{"formula": "Al2Co5Ni", "sg": "I4/mmm", "xc": "DFT (LDA)", "remark": "without LO-TO splitting", "maximum zone-center phonon frequency (no LO-TO splitting) [cm⁻¹]": 388}
{"formula": "monoclinic Rb2YBiS4", "sg": "P2/m", "xc": "DFT-PBEsol", "remark": "without LO-TO splitting", "maximum zone-center phonon frequency (no LO-TO splitting) [cm⁻¹]": 261}
{"formula": "monoclinic NaGaP", "sg": "C2/m", "xc": "DFT-PBEsol", "remark": "without LO-TO splitting", "maximum zone-center phonon frequency (no LO-TO splitting) [cm⁻¹]": 320}
{"formula": "trigonal Sr3CoBi2O9", "sg": "P-3m1", "xc": "DFT-PBEsol", "remark": "without LO-TO splitting", "maximum zone-center phonon frequency (no LO-TO splitting) [cm⁻¹]": 593}
{"formula": "Ba3PbW2O6F8", "sg": "P1", "xc": "PET-OMat-S (machine-learned potential)", "remark": "without LO-TO splitting", "maximum zone-center phonon frequency (no LO-TO splitting) [cm⁻¹]": 910}
{"formula": "FeNi6", "sg": "R-3m", "xc": "EAM (force field)", "remark": "without LO-TO splitting", "maximum zone-center phonon frequency (no LO-TO splitting) [cm⁻¹]": 311}
{"formula": "monoclinic Pt2Pd2Co5", "sg": "C2/m", "xc": "MACE-MPA-0 (machine-learned potential)", "remark": "without LO-TO splitting", "maximum zone-center phonon frequency (no LO-TO splitting) [cm⁻¹]": 220}
{"formula": "Zr2SOH2Br2", "sg": "Pm", "xc": "rev-vdW-DF2", "remark": "without LO-TO splitting", "maximum zone-center phonon frequency (no LO-TO splitting) [cm⁻¹]": 1560}
{"formula": "cubic Y3Tl", "sg": "Pm-3m", "case": "ε_biax = -1.5% in the (111) plane", "xc": "DFT-PBEsol", "remark": "without LO-TO splitting", "maximum zone-center phonon frequency (no LO-TO splitting) [cm⁻¹]": 182}
{"formula": "monoclinic CaCuF6", "sg": "C2/m", "xc": "SevenNet-0 (machine-learned potential)", "remark": "without LO-TO splitting", "maximum zone-center phonon frequency (no LO-TO splitting) [cm⁻¹]": 550}
{"formula": "tetragonal MnFeHfSi2", "sg": "I-4m2", "xc": "PET-OMat-S (machine-learned potential)", "remark": "without LO-TO splitting", "maximum zone-center phonon frequency (no LO-TO splitting) [cm⁻¹]": 494}
{"formula": "tetragonal Cd4SnO5", "sg": "I4", "xc": "MACE-MPA-0 (machine-learned potential)", "remark": "without LO-TO splitting", "maximum zone-center phonon frequency (no LO-TO splitting) [cm⁻¹]": 391}
{"formula": "tetragonal ordered HgBeS1.5Te0.5", "sg": "P4mm", "xc": "PET-OMat-S (machine-learned potential)", "remark": "without LO-TO splitting", "maximum zone-center phonon frequency (no LO-TO splitting) [cm⁻¹]": 547}
{"formula": "tetragonal ordered CdSe0.5Te0.5", "sg": "P-4m2", "case": "under uniaxial strain of +3% in the [100] direction", "xc": "DFT-PBEsol", "remark": "without LO-TO splitting", "maximum zone-center phonon frequency (no LO-TO splitting) [cm⁻¹]": 169}
{"formula": "tetragonal NbCu2", "sg": "I4/mmm", "xc": "DFT-PBEsol", "remark": "without LO-TO splitting", "maximum zone-center phonon frequency (no LO-TO splitting) [cm⁻¹]": 229}
{"formula": "cubic TaCo4Cu", "sg": "F-43m", "xc": "PET-OMat-S (machine-learned potential)", "remark": "without LO-TO splitting", "maximum zone-center phonon frequency (no LO-TO splitting) [cm⁻¹]": 394}
{"formula": "rhombohedral Hf2GaC", "sg": "R3m", "xc": "DFT-HSE06", "remark": "without LO-TO splitting", "maximum zone-center phonon frequency (no LO-TO splitting) [cm⁻¹]": 619}
{"formula": "niobium(IV) sulfide", "case": "ultrathin sheet, uniaxially strained in-plane by +2%, normal to a shortest lattice vector", "xc": "DFT-r2SCAN", "remark": "without LO-TO splitting", "maximum zone-center phonon frequency (no LO-TO splitting) [cm⁻¹]": 399}
{"formula": "tetragonal RuAuCd2In2", "sg": "P4/mmm", "xc": "DFT-PBEsol", "remark": "without LO-TO splitting", "maximum zone-center phonon frequency (no LO-TO splitting) [cm⁻¹]": 201}
{"formula": "Ba2Ag4InGe3", "sg": "P-4m2", "xc": "PET-OMAD-S (machine-learned potential)", "remark": "without LO-TO splitting", "maximum zone-center phonon frequency (no LO-TO splitting) [cm⁻¹]": 171}
{"formula": "ZrHf2S", "sg": "Cmcm", "xc": "DFT-HSE06", "remark": "without LO-TO splitting", "maximum zone-center phonon frequency (no LO-TO splitting) [cm⁻¹]": 294}
{"formula": "cubic HfRhCoGa", "sg": "F-43m", "xc": "DFT-PBEsol", "remark": "without LO-TO splitting", "maximum zone-center phonon frequency (no LO-TO splitting) [cm⁻¹]": 194}
{"formula": "rhombohedral Zr3CrN4", "sg": "R-3m", "xc": "SevenNet-0 (machine-learned potential)", "remark": "without LO-TO splitting", "maximum zone-center phonon frequency (no LO-TO splitting) [cm⁻¹]": 578}
{"formula": "YHfIr2", "sg": "P4/mmm", "xc": "MACE-MPA-0 (machine-learned potential)", "remark": "without LO-TO splitting", "maximum zone-center phonon frequency (no LO-TO splitting) [cm⁻¹]": 171}
{"formula": "wolframite-type GaTaO4", "sg": "P2/c", "xc": "DFT-PBEsol", "remark": "without LO-TO splitting", "maximum zone-center phonon frequency (no LO-TO splitting) [cm⁻¹]": 821}
{"formula": "rhombohedral ordered Cd0.5Zn0.5Te", "sg": "R3m", "case": "(0001) biaxial strain, ε∥ = -3%, ε⊥ = 0", "xc": "DFT-PBEsol", "remark": "without LO-TO splitting", "maximum zone-center phonon frequency (no LO-TO splitting) [cm⁻¹]": 192}
{"formula": "monoclinic C2H6Cl2SO", "sg": "P21", "case": "at a pressure of 4 GPa", "xc": "rVV10", "remark": "without LO-TO splitting", "maximum zone-center phonon frequency (no LO-TO splitting) [cm⁻¹]": 3138}
{"formula": "Ti5In2N3", "sg": "R-3m", "xc": "PET-OMat-S (machine-learned potential)", "remark": "without LO-TO splitting", "maximum zone-center phonon frequency (no LO-TO splitting) [cm⁻¹]": 587}
{"formula": "trigonal IrCo5Ni4", "sg": "P3m1", "xc": "MACE-MPA-0 (machine-learned potential)", "remark": "without LO-TO splitting", "maximum zone-center phonon frequency (no LO-TO splitting) [cm⁻¹]": 260}
{"formula": "hexagonal BaAg2Ge3", "sg": "P6/mmm", "xc": "SevenNet-l3i5 (machine-learned potential)", "remark": "without LO-TO splitting", "maximum zone-center phonon frequency (no LO-TO splitting) [cm⁻¹]": 131}
{"formula": "hexagonal ordered In2Ga0.5Al0.5Pd", "sg": "P-6m2", "xc": "PET-OMat-S (machine-learned potential)", "remark": "without LO-TO splitting", "maximum zone-center phonon frequency (no LO-TO splitting) [cm⁻¹]": 220}
{"formula": "Ta2As2SO", "sg": "P-1", "xc": "MACE-MPA-0 (machine-learned potential)", "remark": "doubtful: it relaxed to a cell whose proportions differ from the given one's by over 8%; without LO-TO splitting", "maximum zone-center phonon frequency (no LO-TO splitting) [cm⁻¹]": 550}